First-principles data

Q: What does r²SCAN+rVV10 with HSE06 band edges give for a film of HoMg(100) [Pm-3m] on GeAsSe(001) [Pnna] (remark: this method failed a lab check: a barrier's change between two metals on one substrate; 4f levels left out)?
A: The electron barrier is 1.53 eV and the hole barrier is 0.75 eV.

Q: What does r²SCAN+rVV10 with HSE06 band edges give for a film of PaN(111) [Fm-3m] on InSe(0001) [P-6m2] (remark: this method failed a lab check: a barrier's change between two metals on one substrate)?
A: The electron barrier is 0.62 eV and the hole barrier is 0.48 eV.

Q: What does r²SCAN+rVV10 with HSE06 band edges give for Co(0001) on YTaO4(−111)?
A: The electron barrier is 1.85 eV.

Q: What does r²SCAN with hybrid band edges give for the a-Al0.9Zn0.1O1.24N0.14/4H-SiC insulator-semiconductor interface (remark: a learned potential made the glass; this method failed a lab check: barrier for electrons)?
A: The electron barrier is 0.746 eV.